RhPt in I41/amd, neutral Pt-on-Rh antisite (PtRh), 32-atom cell by r2SCAN+SOC → density of states within about 0.4 eV of the Fermi level 1.477 states/eV per atom
LaMnSbO6 in P312, (11-20) surface, 7.7 Å film by r2SCAN → magnetic moment 0.33 μB/atom
Mg2Hg4SeS5 in P1 by r2SCAN → electron effective mass 0.10 m_e
tungsten (W), substitutional Ta (TaW), 1 in 32 by MACE-MPA-0 (machine-learned potential) → substitution energy -0.50 eV
ordered Sn0.8Ge0.2Se2 in P-3m1 by r2SCAN+D3(BJ) → lattice constant a 3.781 Å, lattice constant c 31.01 Å
ordered Cd0.2Zn0.8Te (010) surface in Cm, 6.5 Å film by r2SCAN → electron affinity 3.53 eV
Ga2S2Te in I41md, substitutional As impurity at the Te site (AsTe), 1 in 6 by HSEsol → theoretical gap between filled and empty levels 1.423 eV, net spin moment of the cell 1 μB, largest spin moment on one atom 0.453 μB
TiCuSb in I4/mmm, neutral vacant Ti site (VTi), 30-atom cell by BEEF-vdW → density of states within about 0.4 eV of the Fermi level 0.567 states/eV per atom